Simulation summary

Si(110)–SiO<sub>2</sub> interface, Si atom (bonded to 3 O at 1.61 to 1.64 Å and 1 Si at 2.31 Å; 1.5 Å from the defect's centre; 2.1 Å into the amorphous SiO2 from the interface) at an O vacancy (charge 0; 2.5 Å into the amorphous SiO2 from the interface) in a stack; HSE06 ΔSCF (remark: atoms' shifts narrowly missed their lab check; one small model of the interface; the frozen core made Si's shifts 12% too large in test molecules; includes this model's interface dipole); ΔE<sub>B</sub>(Si 2p) referenced to the mean E<sub>B</sub> inside the Si without the defect 2.55 eV